DFT results

## low-density a-InGaZnO4 model with ρ = 4.75 g·cm⁻³, O atom (bonded to 1 Ga and 2 Zn; 3.33 Å from the defect) at an O vacancy holding two H (charge 0; as two H on metals; the missing O was bonded to 1 Ga and 2 Zn; nearest metals Ga at 1.8 Å, Zn at 2.0 Å, Zn at 2.8 Å, In at 2.9 Å and Ga at 3.7 Å)
LAK on r2SCAN geometries results
remark: such values missed their lab check; a learned potential made the glass
C_Q(¹⁷O): 4.24 MHz

## (0001) surface of β-Si3N4 bearing 6.0 OH and 6.0 NH per nm², recoil ejection of N from the surface, 1.50 nm² slab at 0 K, N launched along the outward normal from 1.18 Å below the top atom, 3 bonds to substrate Si
r2SCAN molecular dynamics results
remark: not checked against measurements; from the kinematics of one elastic head-on hit from behind, so not a sputtering threshold
minimum He ion energy needed to transfer the threshold recoil energy: 20.0 eV
minimum Ne ion energy needed to transfer the threshold recoil energy: 14.3 eV
minimum Ar ion energy needed to transfer the threshold recoil energy: 17.9 eV
minimum Kr ion energy needed to transfer the threshold recoil energy: 28.1 eV
minimum Xe ion energy needed to transfer the threshold recoil energy: 39.6 eV
threshold incident electron energy Eth for knock-on ejection: 81.6 keV

## single In_Si defect 4.5 Å beneath the Si-terminated CoSi2(111) surface
BEEF-vdW on rescaled rev-vdW-DF2 geometries results
remark: the same calculation in rev-vdW-DF2 missed its lab check on pure metals; the thin clean slab is slightly more stable with its upper planes slid
formation energy of substitutional In at the Si site relative to InH3(g) − 3/2 H2(g) and Si(s): 0.06 eV
segregation energy relative to the equivalent site 6.1 Å below the surface (negative if this site is favored): -0.01 eV

## loss of H⁻ from CHClBrI on gas-phase electron attachment to leave neutral CClBrI
B2GP-PLYP-D3(BJ)//ωB97X-D3(BJ) results
remark: not checked against measurements
thermochemical threshold Eth(0 K): 3.33 eV